{"compound": "rhombohedral Ca3SiO5", "space_group": "R3m", "system": "(10-10) in-plane biaxial strain of -3.6%", "method": "r2SCAN", "computed energy band gap [eV]": 3.7}
{"compound": "BaSrO2", "space_group": "Pmma", "system": "m/n superlattice, m = 1, n = 1", "method": "HSE06", "computed energy band gap [eV]": 3.8}
{"compound": "Rh3In", "space_group": "I4/mmm", "method": "r2SCAN", "computed energy band gap [eV]": 0.0}
{"compound": "MgZn2CdTeSSe2", "space_group": "Pm", "method": "GW (G₀W₀@HSE06)", "computed energy band gap [eV]": 2.3}